| crystal | symmetry | system | functional | remark | result |
|---|---|---|---|---|---|
| AsGa | F4̄3m | gold on the gallium sublattice at the Ga-core 90° Shockley partial dislocation, Burgers vector 1/6⟨112⟩, line along ⟨110⟩, glide plane (111), core structure: glide set, with the double-period reconstruction, one defect per 16.0 Å of line | HSE06 on r2SCAN geometries | the same calculation in r2SCAN missed its lab check in Si | binding energy to the dislocation (positive = attractive) at a Fermi level 0.45 eV above the VBM 1.82 eV; binding energy to the dislocation (positive = attractive) at a Fermi level 1.19 eV above the VBM 0.42 eV |
| SiC | P63mc | Ga on Si's site at the C core of the Frank partial of vacancy type, 4H polytype, Burgers vector 1/4[0001], line along ⟨11-20⟩, fault plane (0001), lowest core structure found, one defect per 12.3 Å of line | r2SCAN | this method missed its lab check in Si; the clean core has a lower form, which was corrected for | binding energy to the dislocation (positive = attractive) at a Fermi level 0.57 eV above the VBM 2.02 eV; binding energy to the dislocation (positive = attractive) at a Fermi level 1.74 eV above the VBM 0.85 eV |